Crystal  System  Method  Remark  Result
OH on a Si(100)-(2×1) slab whose dimer atoms each carry one Br  molecular adsorption, coverage 0.85 nm⁻²  r2SCAN+rVV10  a bond of the surface opens  Bader charge on the adsorbate (net, positive for electron loss) -0.86 e; VL shift upon adsorption -0.16 eV; absolute value of the Hirshfeld magnetic moment on the adsorbate 0.00 μ_B
Ru(EtCp)2 adsorbed on GaN(0001), with NH2 on three in four of the top Ga atoms and NH3 on the rest  molecular adsorption, coverage 0.95 nm⁻²  r2SCAN+rVV10  the slab has an unscreened polarization field  Bader charge on the adsorbate (net, positive for electron loss) -0.03 e; VL shift upon adsorption 0.03 eV
atomic H adsorbed on Si-terminated NbSi2(10-12) precovered with 13.7 Si per nm²  slab area 1.53 × 10⁻¹⁴ cm² per cell  rev-vdW-DF2  the layer has a lower arrangement that the search missed  Bader charge on the adsorbate (net) -0.61 e; ΔΦ_ads -0.09 eV; upper end of the adsorbate's harmonic vibrational spectrum 2030 cm-1
atomic F adsorbed on Si-terminated Mo3Si(110) precovered with 14.8 F per nm²  1.35 nm² cell  rev-vdW-DF2  the surface itself rearranges; the layer has a lower arrangement that the search missed; may include a further rebuilding of the surface  Bader charge on the adsorbate (net) -0.83 e; ΔΦ_ads -0.05 eV; upper end of the adsorbate's harmonic vibrational spectrum 516 cm-1
Si3H8 on Co/Si-terminated CoSi(100) in the presence of preadsorbed silicon (13.7 × 10¹⁴ atoms/cm²)  slab area 1.17 × 10⁻¹⁴ cm² per cell  rev-vdW-DF2  -  Bader charge on the adsorbate (net) -0.06 e; ΔΦ_ads 0.00 eV; upper end of the adsorbate's harmonic vibrational spectrum 2150 cm-1
CH4 adsorbed on Mo(321) precovered with 7.2 CH3 per nm²  1.11 nm² cell  rev-vdW-DF2  the search may have missed a lower arrangement of the layer  Bader charge on the adsorbate (net) -0.03 e; ΔΦ_ads -0.02 eV; upper end of the adsorbate's harmonic vibrational spectrum 3049 cm-1
SiH3SiHSiH3 adsorbed on Si-terminated RhSi(011) (MnP type, axes b < a < c) carrying 10.1 preadsorbed F per nm²  slab area 1.58 × 10⁻¹⁴ cm² per cell  rev-vdW-DF2  the surface itself rearranges; an adsorbed state may be short-lived; the layer has a lower arrangement that the search missed; may include a further rebuilding of the surface  Bader charge on the adsorbate (net) 0.78 e; ΔΦ_ads -0.58 eV; upper end of the adsorbate's harmonic vibrational spectrum 2200 cm-1
SiHBr adsorbate on the Si termination of HfSi(210) (axis convention b < c < a)  -  rev-vdW-DF2  -  Bader charge on the adsorbate (net) -0.70 e; adsorbate-induced work function change, one adsorbate per 1.07 nm² 0.21 eV; upper end of the adsorbate's harmonic vibrational spectrum 1658 cm-1